Computed values

Calculations on CB electrons in trigonal Ag2Sc2TiS6 [P-31m] with HSE06+SOC yield a Seebeck coefficient at 300 K (doping 1e+18 per cm³) of -573 μV/K, a Seebeck coefficient at 300 K (doping 1e+19 per cm³) of -376 μV/K, a Seebeck coefficient at 300 K (doping 1e+20 per cm³) of -190 μV/K and a Seebeck coefficient at 300 K (doping 1e+21 per cm³) of -59 μV/K.
With r²SCAN+SOC, we obtain for monoclinic SbAsTe3 [C2/m] (remark: The undoped crystal's own electrons and holes change the coefficient by 10 μV/K or more up to 10¹⁸ per cm³ at 300 K, up to 10¹⁹ at 600 K and up to 10²⁰ at 900 K, and the second set's often at heavier doping and lower temperature too. Those values, of which some even have their sign reversed, hang on the gap, and on giving electrons and holes the same relaxation time. r2SCAN usually makes a gap too narrow. HSE06 gives these bands a gap of 0.35 eV) a undoped Seebeck coefficient (best conducting, 300 K) of -187 μV/K, a undoped Seebeck coefficient (best conducting, 600 K) of -186 μV/K, a undoped Seebeck coefficient (best conducting, 900 K) of -138 μV/K, a undoped Seebeck coefficient (second, 300 K) of 342 μV/K, a undoped Seebeck coefficient (second, 600 K) of 64 μV/K and a undoped Seebeck coefficient (second, 900 K) of -51 μV/K.